Within DFT (PBE), spinel ZnIn2O4 (space group Fd-3m) is found to have a lowest optical phonon at the zone centre (negative if imaginary) of 76.01 cm⁻¹. Within DFT (PBEsol), RhPd (space group R-3m) is found to have a volume of 14.1 Å³/atom. BaZn2Ga2 (space group P4/nmm) was studied in WC, where its calculated band gap equals 0.00 eV. niobium(V) fluoride (space group I4/m, no. 87) was studied in HSE06@PBE, where its calculated smallest direct gap equals 7.009 eV.